First-principles data

Within DFT (PBEsol), NbZrCN in P4/mmm (-0.5% uniaxial strain along [001]) (remark: without LO-TO splitting) is found to have a top zone-centre optical mode of 592 cm⁻¹. IrRh2Co3 in Cm was studied in PET-OMat-S (machine-learned potential) (remark: without LO-TO splitting), where its top zone-centre optical mode equals 259 cm⁻¹. Within PBE+D4, AgHF2 (silver hydrogen difluoride) in R-3m (remark: without LO-TO splitting) is found to have a top zone-centre optical mode of 1462 cm⁻¹. Within DFT (PBEsol), Al6N5P in P3m1 (remark: without LO-TO splitting) is found to have a top zone-centre optical mode of 789 cm⁻¹. Within PET-OMat-S (machine-learned potential), MoWO6 in P4cc (remark: without LO-TO splitting) is found to have a top zone-centre optical mode of 977 cm⁻¹. A two-dimensional crystal of MoWS4 (+3% uniaxial strain in its plane, at right angles to a shortest lattice vector, other dimensions held) was studied in GFN1-xTB (tight binding) (remark: without LO-TO splitting), where its top zone-centre optical mode equals 424 cm⁻¹. Within PET-OMat-S (machine-learned potential), Ni2Co2GeSi3 in Pm (remark: without LO-TO splitting) is found to have a top zone-centre optical mode of 399 cm⁻¹. Zr2BiNaO6 in R3 (-2% biaxial strain in the (10-10) plane) was studied in r2SCAN meta-GGA (remark: without LO-TO splitting), where its top zone-centre optical mode equals 789 cm⁻¹.